Formula	Case	Functional	Mean distance from B to 3 C neighbours (for the defect's B) [Å]	Mean distance from O to 3 Si neighbours (for the defect's O) [Å]
4H-SiC	B on the Si site paired with O on the C site, 4H host, defect with charge +1 and Cs point-group symmetry	HSE06 at r²SCAN's lattice	1.634	1.847